Simulation summary

## diamond (C), (Mg_{C}–Si_{C}) defect complex, charge -1, spin 1/2, about Cs symmetry, nucleus: C with 4 C at 1.52 to 1.55 Å, 4.33 Å from the atom with the most spin
DFT-HSE06 results
¹³C hyperfine tensor eigenvalue with the smallest absolute value: 17.0 MHz
principal ¹³C hyperfine coupling constant of intermediate magnitude: 17.2 MHz
largest-magnitude principal value of the ¹³C hyperfine tensor: 20.6 MHz
part of the ¹³C hyperfine constant a_iso due to core-electron spin polarization: -0.48 MHz

## 4H-CSi, Ir_{Si} defect, 4H polytype, charge -2, spin 3/2, on the hexagonal site of Si, about C3v symmetry, nucleus: C with 3 Si at 1.82 to 1.83 Å and 1 Ir at 2.08 Å, 2.08 Å from the atom with the most spin
DFT-HSE06 results
¹³C hyperfine tensor eigenvalue with the smallest absolute value: 1.00 MHz
principal ¹³C hyperfine coupling constant of intermediate magnitude: 1.00 MHz
largest-magnitude principal value of the ¹³C hyperfine tensor: 8.81 MHz
part of the ¹³C hyperfine constant a_iso due to core-electron spin polarization: -3.19 MHz

## m-HfO2, (C_{O}–Sc_{Hf}) defect complex, charge +1, spin 1, on the O site with 3 Hf at a mean 2.08 Å, about C1 symmetry, nucleus: C with 1 O at 1.32 Å, 1 Sc at 2.31 Å and 2 Hf at 2.45 to 2.46 Å, part of the defect and with the most spin
DFT-HSE06 results
remark: the ground state is unsure
¹³C hyperfine tensor eigenvalue with the smallest absolute value: -12.3 MHz
principal ¹³C hyperfine coupling constant of intermediate magnitude: 73.3 MHz
largest-magnitude principal value of the ¹³C hyperfine tensor: 87.1 MHz
part of the ¹³C hyperfine constant a_iso due to core-electron spin polarization: -67.3 MHz